Simulation summary

[MS2] intermetallic TiNb2Fe2Pd (space group I4mm) (remark: doubtful: it includes the strain energy of another functional's geometry): energy relative to the composition-weighted average of Ti3Fe2Pd and Nb3Fe2Pd in their P4/mmm forms = -5.137 meV/atom